First-principles data

Formula & Space group & Case & Method & Remark & Result \\
\hline
alpha-Al2O3 & - & substitutional Mo on the Al site (MoAl), spin magnetic moments of 2 and 1 μB in charge states -1 and -2, respectively & HISS & such values missed their lab check & vertical electron photoionization energy of the defect in charge state -2 2.07 eV; photon energy of vertical emission on hole capture at charge -2, if radiative 7.38 eV \\
amorphous oxide of In and Ga in the atomic ratio 1:5 & - & Ga atom (with a share of the trapped electrons; neighbours O at 1.84, 1.86 and 1.92 Å; nearest metal Ga at 2.42 Å; 2.21 Å from the defect) at an O vacancy (charge 0; the missing O was bonded to 3 Ga; nearest metals Ga at 1.7 Å, Ga at 2.2 Å, Ga at 2.2 Å, Ga at 3.4 Å and Ga at 3.5 Å) & DFT (r2SCAN) & not checked against measurements; a learned potential made the glass; includes a lasting rearrangement of the glass; with the core hole its sign may differ & initial-state Ga 1s core-level binding energy shift relative to the Ga average in the defect-free film -0.43 eV; initial-state gallium 1s core-electron binding energy minus that of the same atom without the defect -0.06 eV \\
layered hexagonal (held flat) GaN with Ca on 8.33% of the cation sites and Si on 8.33% of the cation sites & - & clamped to the wurtzite phase's (0001) plane at 0% biaxial strain, one quasi-random Ga40Ca4Si4N48 cell & HSE06 on r2SCAN+rVV10 geometries & not checked against measurements & total energy relative to the wurtzite-structure film 552.4 meV per formula unit \\
β-Ga2O3 & No. 12 & Hf–Be complex (HfGa–BeGa), charge +1, spin 1/2, on the Ga site with 4 O at a mean 1.84 Å and the Ga site with 6 O at a mean 2.00 Å, about C1 symmetry, nucleus: O with 1 Be at 1.60 Å and 2 Ga at 1.83 to 1.94 Å, 2.66 Å from the atom with the most spin & PBEsol on HSE06 geometries & - & isotropic ¹⁷O hyperfine constant A_iso -4.40 MHz; anisotropic part b of the ¹⁷O hyperfine interaction (A∥ = a_iso + 2b) -13.0 MHz; ¹⁷O nuclear quadrupole coupling e²Qq/h 4.38 MHz; local spin population from Voronoi analysis 0.083 electrons \\
TiN & No. 225 & cobalt on a titanium site at a coherent twin boundary on (111) passing through the cation plane & DFT (r2SCAN) & - & Bader charge of Co at the site nearest the fault plane 0.91 e; nearest-neighbour distance of Co at the site closest to the fault plane 2.195 Å; net atomic charge of Co from Bader analysis, far from the fault 0.95 e; distance between Co and its closest neighboring atom, far from the fault 2.151 Å; defect relaxation volume away from the fault, in the bulk-like region -0.7 Å3 \\
rhombohedral TiBaO3 & - & interstitial Mg atom (Mg_i) & DD-RSH-CAM & this charge state isn't settled & d_NN(Mg–O) at q = +2 1.92 Å; d_NN(Mg–O) at q = +1 1.91 Å \\
CH2OH on Ru(10-15) with 8.9 preadsorbed O atoms per nm² & - & in-plane cell area 1.35 nm² & optB88-vdW//rev-vdW-DF2 & the same calculation in rev-vdW-DF2 missed its lab check on clean surfaces; the search may have missed a lower arrangement of the layer & ΔE_form with CH4, H2O and H2 gases as the energy reference 0.71 eV; ΔE_ads relative to the clean surface (positive = weaker adsorption) 0.37 eV \\
unpassivated W(110) surface & - & reaction Ni(CO)4 → Ni(CO)3* + CO* (dissociative adsorption), A = 1.13 nm² per surface cell & r2SCAN+rVV10 & - & R(Ni-C) in the transition-state geometry, bond broken 2.90 Å; lower bound on the magnitude of the imaginary frequency at the transition state 76 cm-1 \\